SnGe2SiO8 (C2/m), substitutional gallium impurity at the tin site (GaSn), 1 in every 4 substituted | DFT (PBEsol) | substitution energy: 0.6 eV
LiBeAs (P4/nmm), substitutional germanium impurity at the arsenic site (GeAs), 1 in every 8 substituted | SevenNet-l3i5 (machine-learned potential) | substitution energy: 0.9 eV